When Mg on Hf's site next to a vacancy of O in HfZrO4 in Pc (polar orthorhombic phase, Hf and Zr in alternate (001) planes, charge +1, spin 1/2, on the O site with 2 Hf and 1 Zr at a mean 2.11 Å, about C1 symmetry, nucleus: O with 1 Hf at 2.09 Å and 2 Zr at 2.09 to 2.15 Å, 2.62 Å from the atom with the most spin) is calculated with HSE06 hybrid DFT (remark: this charge is never the stable one), the atomic p spin population ρp (PAW sphere) is 0.025 electrons.
We ran HSE06 hybrid DFT on F(O)–Mg(Hf) in polar orthorhombic hafnia in Pca2_1 (charge 0, spin 1/2, on the O site with 3 Hf at a mean 2.10 Å, about C1 symmetry, nucleus: O with 3 Hf at 2.02 to 2.21 Å, 2.6 Å from the atom with the most spin) (remark: this charge is never the stable one; the electron may be partly the host's own) and found that its atomic p spin population ρp (PAW sphere) is 0.058 electrons.
We ran HSE06 hybrid DFT on In(Ga)–V(Ga) in α-gallium(III) nitride (charge 0, spin 3/2, about Cs symmetry, nucleus: N with 3 Ga at 1.92 to 1.93 Å, 3.61 Å from the atom with the most spin, mean of 2 alike) and found that its atomic p spin population ρp (PAW sphere) is 0.514 electrons.
When Ti(Ga)–Zn(Ga) in monoclinic gallium(III) oxide (charge +1, spin 1/2, on the Ga site with 4 O at a mean 1.84 Å and the Ga site with 6 O at a mean 2.00 Å, about C1 symmetry, nucleus: O with 3 Ga at 1.87 to 2.01 Å, 2.43 Å from the atom with the most spin) is calculated with HSE06 hybrid DFT, the atomic p spin population ρp (PAW sphere) is 0.192 electrons.
When K(i) in alpha-quartz silicon dioxide (charge 0, spin 1/2, about C1 symmetry, nucleus: O with 2 Si at 1.60 to 1.61 Å, 3.59 Å from the atom with the most spin, mean of 2 alike) is calculated with HSE06 hybrid DFT (remark: this charge is never the stable one), the atomic p spin population ρp (PAW sphere) is 0.004 electrons.